tetragonal GeO₂, hydrogen interstitial, defect charge +1, conc. 1E20 cm-3, temp. 300 K, relaxation-time approx., w/o free-carrier scattering | HSE06 (partly with r²SCAN force constants) + T-matrix and Boltzmann transport (remark: the same calculation in r2SCAN missed its lab check on dopants that give free carriers; the defect's scattering is probably a little low) | phonon frequency at 50% cumulative lattice thermal conductivity: 3.9 THz | phonon MFP at 50% thermal conductivity accumulation: 71 nm
wurtzite InN [P6₃mc], tungsten substituting for indium, defect charge +3, conc. 1E20 cm-3, temp. 300 K, relaxation-time approx., w/o free-carrier scattering | r²SCAN + T-matrix and Boltzmann transport (remark: this method missed its lab check on dopants that give free carriers; the defect's scattering is probably a little low) | phonon frequency at 50% cumulative lattice thermal conductivity: 1.5 THz | phonon MFP at 50% thermal conductivity accumulation: 460 nm
3C-SiC, lithium substituting for silicon, charge state -1, 2 unpaired electrons, free-carrier scattering neglected, defect concentration 1 × 10²⁰ cm⁻³, T = 300 K, RTA | r²SCAN + T-matrix and Boltzmann transport (remark: this method missed its lab check on dopants that give free carriers; the defect's scattering is probably a little low; leaves out scattering by the defect's spin or reorientation; may not be converged in the phonon mesh; rough, as its electronic state depends on the k-points) | phonon frequency at 50% cumulative lattice thermal conductivity: 2.7 THz | phonon MFP at 50% thermal conductivity accumulation: 1000 nm